Computed values

compound	system	method	remark	lowest Hirshfeld spin population on one methoxo ligand	highest Hirshfeld spin population on one methoxo ligand
gaseous Hf(NHtBu)(OMe)3⁻	doublet, anion of: (tert-butylamido)trimethoxohafnium	ωB97X-D3(BJ)	the ion is at best metastable	0.02	0.13